Calculations on V(B)× in hexagonal PdPt₃CaB in No. 191 (36-atom cell) with DFT-PBEsol yield an electronic density of states near the Fermi level (within about 0.4 eV) of 0.482 states/eV per atom.

With DFT-HSE06, we obtain for rhombohedral In₃Se in No. 166 an electronic density of states near the Fermi level (within about 0.4 eV) of 0.333 states/eV per atom.

Calculations on Au substituting for Ru (next to 3 Pt and 9 Ru) in Ru5Pt in P-62m (1 in 30) with DFT-PBEsol yield an electronic density of states near the Fermi level (within about 0.4 eV) of 0.964 states/eV per atom.

Calculations on a neutral Ag-on-Zn antisite (next to 12 Zn) in HfAgZn14 in Amm2 (32-atom cell) with optB88-vdW yield an electronic density of states near the Fermi level (within about 0.4 eV) of 0.290 states/eV per atom.

Calculations on Ti2Ag3 in I4/mmm with DFT-PBEsol yield an electronic density of states near the Fermi level (within about 0.4 eV) of 0.987 states/eV per atom, a spin polarization P close to the Fermi level of 6.30 % and a highest spin magnetic moment among all atomic sites of 0.520 μB.

With optB86b-vdW, we obtain for P(S) in rhombohedral CoTeS₂ in No. 166 (25% P) an electronic density of states near the Fermi level (within about 0.4 eV) of 0.634 states/eV per atom.

With DFT-HSE06, we obtain for Re substituting for Si in Y5Si3 in P63/mcm (1 in 12) an electronic density of states near the Fermi level (within about 0.4 eV) of 0.437 states/eV per atom.

With DFT-PBEsol, we obtain for monoclinic Pd₅Pt in No. 12 an electronic density of states near the Fermi level (within about 0.4 eV) of 1.688 states/eV per atom.